gaseous Ge(NEtMe)4 by PBE0-D3(BJ) → Ge-L bond length (L bound through N) 1.824 Å, IAO atomic charge at the Ge centre 1.29 e, atoms-in-molecules (AIM) charge of the central Ge atom 2.22 e